First-principles data

Calculations on a free-standing (011) slab of antipolar orthorhombic (Pbca) HfO2 with 3 cation layers (indices based on a 10.0 × 5.2 × 5.0 Å unit cell, bare surfaces) with one-shot HSE06 on r²SCAN+rVV10 orbitals and geometries (remark: not checked against measurements) yield an energy of the crystal that it was cut from relative to the bulk monoclinic (P21/c) phase of 56.9 meV per cation.

With r²SCAN on r²SCAN+rVV10 geometries, we obtain for a Pca2_1 ZrO2 (101) slab in vacuum (12 cation layers) (polar c axis, bare surfaces, positive and negative faces defined by the polarization before relaxation) (remark: not checked against measurements) an energy of the crystal that it was cut from relative to the bulk monoclinic (P21/c) phase of 50.0 meV per cation.

Calculations on a Pca2_1 Hf0.5Zr0.5O2 (001) slab in vacuum (2 cation layers) (polar axis c, Hf and Zr in alternate planes, 1×2 cell, with 1 × (O²⁻ added on the positive face and O²⁻ taken off on the negative face) per 53 Å² cell, faces named by its polarization as cut) with PBEsol on r²SCAN+rVV10 geometries (remark: not checked against measurements) yield an energy of the crystal that it was cut from relative to the bulk monoclinic (P21/c) phase of 55.8 meV per cation.